Crystal, System, Functional, Remark, Result
an isolated pair of neutral Ag and Pt atoms, "lowest electronic state found, relative to the separate atoms", scalar-relativistic LDA, not checked against measurements, pair potential V(r) at r = 0.9 Å 442.4 eV; pair potential V(r) at r = 1 Å 274.7 eV
isolated neutral Ne–I diatomic system, "most stable electronic state found, E = 0 for the dissociated atoms", scalar-relativistic ωB97M-V, not checked against measurements, pair potential V(r) at r = 1.1 Å 58.06 eV; pair potential V(r) at r = 1.2 Å 37.70 eV; pair potential V(r) at r = 1.3 Å 25.14 eV; pair potential V(r) at r = 1.4 Å 17.20 eV; pair potential V(r) at r = 1.5 Å 12.02 eV; pair potential V(r) at r = 1.6 Å 8.508 eV